When RbYS2 (R-3m) ((11-20) plane strained biaxially by +1%) is calculated with PBE (remark: without LO-TO splitting), the top optical phonon is 259 cm-1.
We ran LDA on VPt2Si3 (Pmc2_1) ((001) plane strained biaxially by +1%) and found that its volume is 14.1 Å³/atom.
When GeSi5N8 (I-4) (+1.6% biaxial strain in the (001) plane) is calculated with PET-OMat-S+D3(BJ) (machine-learned potential), the energy relative to the unstrained cell is 5.606 meV/atom and the mean in-plane stress, positive in tension is 5.686 GPa.
When Rb3Au3Sb2 (R-3m) (-2.25% axial strain in the [0001] direction) is calculated with RPBE, the calculated band gap is 1.25 eV.
When CoZnO2 (P3m1) is calculated with PET-OMat-S (machine-learned potential) (remark: without LO-TO splitting), the top optical phonon is 543 cm-1.
We ran r2SCAN+D3(BJ) on In3B5N8 (P3m1) and found that its density is 4.666 g/cm³, its mean distance to the nearest neighbour is 1.798 Å, its lattice constant a is 2.642 Å, its lattice constant c is 30.05 Å and its mean distance from the In site to its first shell of neighbours is 2.268 Å.
We ran PBEsol on NaMgBO3 (C2/c) and found that its energy of formation is -2.46 eV/atom.
When WMoSSe3 (P3m1) (+1% biaxial strain in the (0001) plane) is calculated with PBE+D3(BJ), the strain normal to the (0001) plane is -0.372 %.